When Pt-site Cd in Cr3Si-type V3Pt (1 in 8) is calculated with hybrid DFT (HSE06), the density of states within about 0.4 eV of the Fermi level is 0.759 states/eV per atom.
When RuAgSn4 (Fmmm) is calculated with r2SCAN+SOC, the density of states within about 0.4 eV of the Fermi level is 0.356 states/eV per atom.
When orthorhombic Fe3NiB4 (Imm2) is calculated with DFT (r2SCAN), the density of states within about 0.4 eV of the Fermi level is 0.450 states/eV per atom, the spin polarisation near the Fermi level is -33.49 % and the largest spin moment on one atom is 1.777 μB.
We ran hybrid DFT (HSE06) on a neutral Cu vacancy defect in hexagonal NiCu (P63/mmc) (36-atom cell) (remark: doubtful: the cells may be in different spin or electronic states, so their differences needn't come from the stated change) and found that its density of states within about 0.4 eV of the Fermi level is 0.409 states/eV per atom.
When monoclinic CaMg8Pd4 (C2/m) is calculated with DFT (r2SCAN), the density of states within about 0.4 eV of the Fermi level is 0.394 states/eV per atom.
When O substituting for C (site 3 of 7) in V2Ta3Nb2C7 (R3m) (4.76% O) is calculated with hybrid DFT (HSE06), the density of states within about 0.4 eV of the Fermi level is 0.282 states/eV per atom.
We ran HISS on trigonal HfTa2Nb3C6 (P3m1) and found that its density of states within about 0.4 eV of the Fermi level is 0.258 states/eV per atom.
When tetragonal Ag2Cu3 (P4/nmm) is calculated with BEEF-vdW, the density of states within about 0.4 eV of the Fermi level is 0.302 states/eV per atom.
We ran r2SCAN+rVV10 on hexagonal Sc3Zr3MnSb2 (P-62m) and found that its density of states within about 0.4 eV of the Fermi level is 0.841 states/eV per atom, its spin polarisation near the Fermi level is 33.83 % and its largest spin moment on one atom is 3.021 μB.
We ran r2SCAN+rVV10 on Al-site Pb (next to 6 Al and 6 Cr) in hexagonal HfCrAlC (P-6m2) (1 in 8) and found that its density of states within about 0.4 eV of the Fermi level is 0.348 states/eV per atom, its spin polarisation near the Fermi level is 15.94 %, its net spin moment of the cell is 15.38 μB and its largest spin moment on one atom is 2.035 μB.
We ran hybrid DFT (HSE06) on a neutral H interstitial in WMo (P4/nmm) (32-atom cell) and found that its density of states within about 0.4 eV of the Fermi level is 0.413 states/eV per atom.
We ran hybrid DFT (HSE06) on a neutral In vacancy defect (site 3 of 3) in tetragonal CoIn6 (P4/mmm) (28-atom cell) and found that its density of states within about 0.4 eV of the Fermi level is 0.441 states/eV per atom.
We ran DFT (r2SCAN) on a neutral Ni antisite on the Al site (site 3 of 3) in tetragonal Sc2NiAl8 (P4/mmm) (44-atom cell) and found that its density of states within about 0.4 eV of the Fermi level is 0.305 states/eV per atom.
We ran hybrid DFT (HSE06) on Au-site In in hexagonal PdAuO2 (P63/mmc) (1 in 8) (remark: doubtful: the cells may differ in a second way, such as a distortion that only some of them made, so their differences needn't come from the stated change) and found that its density of states within about 0.4 eV of the Fermi level is 0.316 states/eV per atom.
When monoclinic NiPS (P21/c) is calculated with hybrid DFT (HSE06), the density of states within about 0.4 eV of the Fermi level is 0.445 states/eV per atom.
We ran r2SCAN+D3(BJ)-ATM on a neutral C vacancy (next to 3 Nb and 3 Y) in Y2Nb2C3 (P-1) (35-atom cell) and found that its density of states within about 0.4 eV of the Fermi level is 0.469 states/eV per atom.